We ran rMS-RPBEl on ZrTiGe in #46 and found that its density of states N(E) averaged over approximately EF ± 0.4 eV is 0.650 states/eV per atom.